CuPtTe2 (P-3m1) / r2SCAN / energy of formation: -0.14 eV/atom
Cu4SiAsSe4 (I-4) / PBEsol / energy of formation: -0.12 eV/atom
NaBe2Bi2 (I4/mmm) / r2SCAN / energy of formation: 0.05 eV/atom
ScZrNb4Cu3 (P4/nmm) / r2SCAN / energy of formation: -0.10 eV/atom
MgGaON (Pca21) / HSE06 / energy of formation: -1.56 eV/atom
Li22BeCl24 (P-42m) / r2SCAN / energy of formation: -2.04 eV/atom
Dy6UO12 (P21/c) / r2SCAN / energy of formation: -3.82 eV/atom
PbSc3Te6 (R-3) / r2SCAN / energy of formation: -1.13 eV/atom
Ni(BrO3)2 (P21/c) / r²SCAN+U / energy of formation: -0.20 eV/atom
sulvanite Cu3VS4 / r2SCAN / energy of formation: -0.72 eV/atom
Ta2WB4 (Imm2) / PBEsol / energy of formation: -0.69 eV/atom
Fe2CoRh (Pmma) / r2SCAN / energy of formation: -0.21 eV/atom
Sr2CaNb4O8Te (P21/m) / r2SCAN / energy of formation: -2.77 eV/atom
ScTa3O6 (P6322) / HSE06 / energy of formation: -2.80 eV/atom
Ge7P16Se7 (Pm) / r²SCAN+rVV10 / energy of formation: -0.09 eV/atom
Al5BO5 (P3) / r2SCAN / energy of formation: -2.33 eV/atom
GeIrSe (Pbca) / r²SCAN+rVV10 / energy of formation: -0.49 eV/atom
HfGeBr6 (R3) / r2SCAN / energy of formation: -1.24 eV/atom
half-Heusler ZrCoSb (F-43m) / r2SCAN / energy of formation: -0.77 eV/atom
CoBe6 (R-3) / r2SCAN / energy of formation: -0.04 eV/atom
Ga2OF4 (P-1) / r2SCAN / energy of formation: -2.67 eV/atom
Ca2HfSnN4 (C2/m) / r²SCAN+rVV10 / energy of formation: -1.25 eV/atom
Ru2AlGe (Fm-3m) / r2SCAN / energy of formation: -0.51 eV/atom
FeV3O8 (Amm2) / r²SCAN+U / energy of formation: -2.25 eV/atom
Sn4As3Se (I4/mmm) / PBEsol / energy of formation: -0.16 eV/atom
ZnGaRhO4 (Imma) / r2SCAN / energy of formation: -1.59 eV/atom
Ba4SrGe2N6 (Cc) / r2SCAN / energy of formation: -0.75 eV/atom
Ti5Sn3O (P63/mcm) / r²SCAN+rVV10 / energy of formation: -0.97 eV/atom
Ni2RuAl3 (P4/mmm) / r2SCAN / energy of formation: -0.71 eV/atom
NaBi2Sb3O11 (Pn-3) / r2SCAN / energy of formation: -1.60 eV/atom
VTc3 (Fm-3m) / r2SCAN / energy of formation: -0.09 eV/atom
Cs2CuNbTe4 (Fddd) / r2SCAN / energy of formation: -0.85 eV/atom